First-principles data

compound & symmetry & method & K0 [GPa] \\
\hline
Sn3Se2Te & P2/m, monoclinic & PET-OMAD-S (machine-learned potential) & 50 \\